Simulation summary

Ta₂NbSbO₁₀ in Cm, #8 by DFT-PBEsol => average of the 5 shortest interatomic distances from the Sb site 1.964 Å
AuSi₄Sb₂ in C2/m, #12 by DFT-r2SCAN => average of the 5 shortest interatomic distances from the Sb site 2.778 Å